DFT results

- amorphous HfO2 with 6.7 OH per nm², reaction O-[C6H11]* + Ru(EtCp)2 → O-Ru(EtCp)* + [C6H11]EtCp (Ru(EtCp)2 = bis(ethylcyclopentadienyl)ruthenium) at a full inhibitor layer of 3-hexyne (bound by hexyne + H* → C6H11*; 2.5 per nm²), 1.19 nm² cell: r2SCAN+rVV10 (remark: an unconfirmed saddle; one patch of a glass that a learned potential made) reacting C-C distance at the TS 2.05 angstrom, transition-state Ru–O distance (reacting atoms) 2.17 angstrom, transition-state C–O distance (reacting atoms) 1.41 angstrom, d(Ru–C)_TS, shortest of 5 reacting pairs 2.14 angstrom, longest reacting Ru–C bond distance in the transition-state structure, of 5 3.03 angstrom